When Si on Zr's site next to a vacancy of Zr in monoclinic ZrO2 [P21/c] (in the lowest form on its migration path) is calculated with PBEsol (remark: a rival form or path lies close; not checked against measurements), the relaxation volume in charge state -4 with the Fermi level at the valence band maximum is 15.3 Å³ and the defect relaxation volume in charge state -4 at E_F = E_CBM is 11.4 Å³.